DFT results

interstitial H near the interface of SiO2 on Si(110) (0.0 Å into the Si from interface 2, bonded to 1 O at charge +1, bonded to 1 Si at charge -1) was studied in HSE06 hybrid DFT (remark: one site in one model; a metastable level; this method missed its lab check), where its E(0/-1) − E_V, with E_V of Si equals 0.56 eV, its E_C − E_t (0/-1, Si) equals 0.56 eV, its E(0/-1) − E_V, with E_V of amorphous SiO2 equals 4.16 eV and its E_CBM(a-SiO2) − ε(0/-1) equals 3.31 eV.
Within TASK, an O vacancy near the interfaces of Hf0.5Zr0.5O2 over SiO2 on Si(001) (0.4 Å into the amorphous SiO2 from interface 3, the second interface of SiO2 with Hf0.5Zr0.5O2, at a site bonded to 1 Hf + 1 Si + 1 Zr) (remark: one site in one model; a metastable level in HSE06; not converged with the cell's size; the same calculation in HSE06 missed its lab check) is found to have an E(+2/+1) − E_V, with E_V of Si of 0.58 eV.
interstitial H near the interface of Si3N4 on Si(001) (2.1 Å into the Si from interface 1, bonded to 1 Si at charge +1, bonded to 1 Si at charge -1) was studied in r2SCAN meta-GGA (remark: one site in one model; its depth differs with its charge; the same calculation in HSE06 missed its lab check), where its E(+1/0) − E_V, with E_V of Si equals 0.33 eV.
an N vacancy near the interface of Si4O5N2 on Si(001) (3.7 Å into the amorphous Si4O5N2 from interface 2, at a site bonded to 3 Si) was studied in r2SCAN meta-GGA (remark: one site in one model; one charge is only metastable; the defect moves or rebonds away from this site; the same calculation in HSE06 missed its lab check), where its E(+1/0) − E_V, with E_V of Si equals 1.55 eV and its E(+1/-1) − E_V, with E_V of Si equals 1.10 eV.
an O vacancy near the interfaces of HfO2 over SiO2 on Si(001) (2.6 Å from the lower Si(001) interface (interface 4) into the amorphous SiO2, bonded to 2 Si atoms) was studied in HISS (remark: one site in one model; one charge is only metastable; not converged with the cell's size; the same calculation in HSE06 missed its lab check), where its E(+2/+1) − E_V, with E_V of Si equals -0.39 eV.
V_O near the HfO2/Si(001) interface (3.2 Å into amorphous HfO2 from interface 2, the lower (001) face of Si against HfO2, site bonded to 3 Hf) was studied in HISS (remark: one site in one model; the same calculation in HSE06 missed its lab check), where its E(+1/0) − E_V, with E_V of Si equals 1.26 eV.